Calculated properties

crystal & case & functional & remark & thermochemical threshold energy at 0 K [eV] \\
\hline
dissociative electron attachment to gas-phase CH$_{3}$CF$_{2}$ yielding CH$_{3}$CF⁻ + F & parent molecule: 1,1-difluoroethyl radical & CCSD(T)//ωB97X-D3(BJ) & not checked against measurements & 4.35 \\
SnCl(AsH$_{3}$) + Cl⁻ channel of DEA to gaseous SnCl$_{2}$(AsH$_{3}$) & - & CCSD(T)//ωB97X-D3(BJ) & not checked against measurements & 0.43 \\
reaction HfI$_{2}$(g) + e⁻ → HfI⁺(g) + I(g) + 2e⁻ & - & B2GP-PLYP-D3(BJ)//ωB97X-D3(BJ) & not checked against measurements; includes a large, rough spin-orbit shift & 10.68 \\
the gas-phase dissociative electron attachment e⁻ + MoCpH(CO)2 → MoH(CO)2⁻ + Cp & - & PBE0-D3(BJ)//ωB97X-D3(BJ) & not checked against measurements; a ground state's spin is unsure & 2.62 \\
gas-phase dissociative electron attachment e⁻ + Co(MeCp)(CO) → Co(CO)⁻ + MeCp & - & B2GP-PLYP-D3(BJ)//ωB97X-D3(BJ) & not checked against measurements; spin-contaminated & 3.18 \\
the gas-phase dissociative ionization e⁻ + Co(CO)3 → Co(CO)2⁺ + CO + 2 e⁻ & - & B2GP-PLYP-D3(BJ)//ωB97X-D3(BJ) & not checked against measurements; spin-contaminated & 8.06 \\
electron-induced loss of a singly charged fluorine cation from gas-phase MoF$_{4}$Cl leaving neutral MoF$_{3}$Cl and 2 free electrons & - & ωB97M-V//ωB97X-D3(BJ) & not checked against measurements & 21.22 \\
gas-phase dissociative electron attachment e⁻ + APTES → CH3CH2OSi(CH2CH2)(OCH2CH3)2⁻ (rearranged) + CH2NH2 & parent molecule: (3-aminopropyl)triethoxysilane & r2SCAN-D4//ωB97X-D3(BJ) & not checked against measurements & 2.50 \\
gas-phase electron-impact dissociative ionization e + Mn(OH)$_{2}$ → Mn(OH)⁺ + OH + 2e & - & B2GP-PLYP-D3(BJ)//ωB97X-D3(BJ) & not checked against measurements & 11.81 \\
gas-phase EI fragmentation Co(CO) + e⁻ → [CO]⁺ + Co + 2e⁻ & - & B2GP-PLYP-D3(BJ)//ωB97X-D3(BJ) & not checked against measurements & 15.03 \\
the gas-phase ion-pair formation e⁻ + PbOCl2 → PbCl2⁺ + O⁻ + e⁻ & - & r2SCAN-D4//ωB97X-D3(BJ) & not checked against measurements & 9.41 \\
gas-phase dissociative ionization e⁻ + SiH2(py) → SiH2⁺ + pyridine + 2 e⁻ & py: pyridine & ωB97M-V//ωB97X-D3(BJ) & not checked against measurements & 10.28 \\
gas-phase dissociative electron attachment e⁻ + SrCp2 → SrCp + Cp⁻ & - & r2SCAN-D4//ωB97X-D3(BJ) & not checked against measurements & 2.00 \\
gas-phase dissociative electron attachment e⁻ + AlMe(NHMe) → Al(NHMe) + CH3⁻ & - & B2GP-PLYP-D3(BJ)//ωB97X-D3(BJ) & not checked against measurements & 1.72 \\
process e⁻ + Mg(CF$_{3}$)$_{2}$ → Mg(CF$_{3}$) + CF$_{3}$⁻ (dissociative attachment, gas phase) & - & ωB97M-V//ωB97X-D3(BJ) & not checked against measurements & 1.04 \\
neutral loss of CF$_{3}$ on electron ionization of gas-phase B(CF$_{3}$)$_{3}$ (giving rearranged B(CF$_{3}$)$_{2}$⁺ + 2e⁻) & - & B2GP-PLYP-D3(BJ)//ωB97X-D3(BJ) & not checked against measurements & 9.83 \\
electron-induced loss of a singly charged chlorine cation from gas-phase InHFCl leaving neutral InHF and 2 free electrons & - & r2SCAN-D4//ωB97X-D3(BJ) & not checked against measurements & 16.87 \\
electron-impact ion-pair formation from gas-phase HCNH giving HCN⁺ and H⁻ & parent molecule: iminomethyl radical & B2GP-PLYP-D3(BJ)//ωB97X-D3(BJ) & not checked against measurements & 13.72 \\
gas-phase ion-pair formation e⁻ + ZnCl(NMe2) → ZnCl⁻ + NMe2⁺ + e⁻ & - & CCSD(T)//ωB97X-D3(BJ) & not checked against measurements; a ground state's spin is unsure; the ion is taken intact, though it has a lower isomer & 9.88 \\
gas-phase dissociative electron attachment e⁻ + InMe(hfac) → In(hfac) + CH3⁻ & hfac: hexafluoroacetylacetonato & B2GP-PLYP-D3(BJ)//ωB97X-D3(BJ) & not checked against measurements & 0.60 \\
the gas-phase dissociative electron attachment e⁻ + GaMe2Et → GaMe2 + C2H5⁻ & - & ωB97M-V//ωB97X-D3(BJ) & not checked against measurements & 3.25 \\
gas-phase dissociative electron attachment e⁻ + Nb(NtBu)H3 → Nb(NtBu)H2 + H⁻ & - & B2GP-PLYP-D3(BJ)//ωB97X-D3(BJ) & not checked against measurements & 2.52 \\
reaction VO$_{2}$Br(g) + e⁻ → VOBr⁺(g) + O(g) + 2e⁻ & - & r2SCAN-D4//ωB97X-D3(BJ) & not checked against measurements & 14.30 \\
gas-phase dissociative electron attachment e⁻ + GeCl2(NCMe) → GeCl(NCMe)⁻ (as loosely held pieces) + Cl & NCMe: acetonitrile & r2SCAN-D4//ωB97X-D3(BJ) & not checked against measurements & 2.68 \\